{"compound": "Nb₅Si₃", "space_group": "Fmmm", "system": "chromium at the silicon position (Cr_Si) (9-fold site), site fraction 1/12", "method": "r2SCAN+rVV10", "DOS near EF (about ±0.4 eV) [states/eV per atom]": 0.462}
{"compound": "Mo₂Si₃Ta₂W", "space_group": "C2/c", "system": "lead at the tantalum position (Pb_Ta), site fraction 1/8", "method": "HSE06", "remark": "doubtful: the cell isn't fully relaxed", "DOS near EF (about ±0.4 eV) [states/eV per atom]": 0.382}
{"compound": "CP₃Se₃Y₈", "space_group": "R3̄m", "system": "neutral interstitial helium atom (Heᵢ), cell size N_atoms = 30", "method": "PBEsol", "DOS near EF (about ±0.4 eV) [states/eV per atom]": 0.451}
{"compound": "Ti4SnSiN2", "space_group": "P-6m2", "system": "B substituting for N, 1 in 8", "method": "r²SCAN", "DOS near EF (about ±0.4 eV) [states/eV per atom]": 0.517}
{"compound": "B11 AuTi", "space_group": "P4/nmm", "system": "bismuth at the gold position (Bi_Au), 25% Bi-doped", "method": "r²SCAN", "DOS near EF (about ±0.4 eV) [states/eV per atom]": 0.954}
{"compound": "InNi₉Sb₂", "space_group": "P4/mmm", "system": "tin at the indium position (Sn_In), site fraction 1/4", "method": "MS-PBEl", "DOS near EF (about ±0.4 eV) [states/eV per atom]": 0.685}
{"compound": "ZrNb2N3", "space_group": "P-6m2", "system": "neutral N vacancy (site 1 of 3), 48-atom cell", "method": "r2SCAN+rVV10", "DOS near EF (about ±0.4 eV) [states/eV per atom]": 0.320}
{"compound": "TiNbSn4", "space_group": "I4/mcm", "system": "Mo substituting for Nb, 1 in 4", "method": "TM", "DOS near EF (about ±0.4 eV) [states/eV per atom]": 0.626}
{"compound": "Pd₃Se₂", "space_group": "R32", "system": "neutral selenium vacancy defect (Vac_Se), cell size N_atoms = 45", "method": "r2SCAN+SOC", "DOS near EF (about ±0.4 eV) [states/eV per atom]": 0.457}
{"compound": "Fe₄Ni₂Pd", "space_group": "P1̄", "method": "r2SCAN+rVV10", "DOS near EF (about ±0.4 eV) [states/eV per atom]": 0.696, "DOS spin polarization near EF [%]": -62.45, "largest local magnetic moment (spin contribution) [Bohr magnetons]": 3.048}
{"compound": "Co₃Si₅V", "space_group": "I4̄m2", "method": "LDA", "DOS near EF (about ±0.4 eV) [states/eV per atom]": 0.376}
{"compound": "Ga₂Ni₄ScTi", "space_group": "Amm2", "method": "r²SCAN", "DOS near EF (about ±0.4 eV) [states/eV per atom]": 0.649}
{"compound": "EuMg₂Sb₂", "space_group": "P3̄m1", "system": "arsenic at the antimony position (As_Sb), 16.7% As-doped", "method": "r²SCAN", "DOS near EF (about ±0.4 eV) [states/eV per atom]": 1.261, "DOS spin polarization near EF [%]": 98.26, "total spin moment per cell [Bohr magnetons]": 21, "largest local magnetic moment (spin contribution) [Bohr magnetons]": 6.559}
{"compound": "NSc₆Sn₂", "space_group": "Fm3̄m", "system": "neutral tin interstitial (Snᵢ), cell size N_atoms = 36", "method": "HSE06", "DOS near EF (about ±0.4 eV) [states/eV per atom]": 0.785}
{"compound": "Ge₂Ir₃Sc₃Si", "space_group": "P31m", "system": "palladium at the iridium position (Pd_Ir), site fraction 1/9", "method": "r²SCAN", "DOS near EF (about ±0.4 eV) [states/eV per atom]": 0.342}
{"compound": "ThSi2-type Si₂Y", "system": "lanthanum at the yttrium position (La_Y), site fraction 1/10", "method": "r2SCAN+SOC", "DOS near EF (about ±0.4 eV) [states/eV per atom]": 0.436}
{"compound": "CaPt4Ag", "space_group": "F-43m", "system": "neutral Ag-on-Pt antisite, 24-atom cell", "method": "PBEsol", "DOS near EF (about ±0.4 eV) [states/eV per atom]": 0.552}
{"compound": "Ag₄CaMg₂Sr", "space_group": "Pmm2", "method": "HSE06", "DOS near EF (about ±0.4 eV) [states/eV per atom]": 0.396}
{"compound": "C₃GeSi₁₂", "space_group": "P1", "method": "GFN1-xTB (tight binding)", "DOS near EF (about ±0.4 eV) [states/eV per atom]": 0.162}
{"compound": "HfTiS3Se", "space_group": "P-1", "system": "Zr substituting for Hf (site 1 of 2), 1 in 4", "method": "rVV10", "remark": "doubtful: it relaxed to a cell whose proportions differ from the given one's by over 8%", "DOS near EF (about ±0.4 eV) [states/eV per atom]": 0.191}
{"compound": "ordered Zr₂.₅Ti₀.₅Zn₂", "space_group": "P4/mmm", "system": "neutral zinc vacancy defect (Vac_Zn) (site 1 of 2), cell size N_atoms = 40", "method": "HSE06", "DOS near EF (about ±0.4 eV) [states/eV per atom]": 0.656}
{"compound": "Ga₁₃Mg₃", "space_group": "Amm2", "system": "zinc at the gallium position (Zn_Ga) (site 3 of 7), site fraction 1/26", "method": "HSE06", "DOS near EF (about ±0.4 eV) [states/eV per atom]": 0.326}
{"compound": "Ta3Ru4Al", "space_group": "P4/mmm", "method": "vdW-DF2", "DOS near EF (about ±0.4 eV) [states/eV per atom]": 0.602}
{"compound": "TaAu4", "space_group": "I4/mmm", "method": "r2SCAN+D3(BJ)-ATM", "DOS near EF (about ±0.4 eV) [states/eV per atom]": 0.419}